First-principles data

Crystal & Symmetry & Method & Wavenumber of the highest-lying longitudinal polar phonon [cm-1] \\
\hline
Zr2FePdBi2 & I-42d, tetragonal & r2SCAN & 267 \\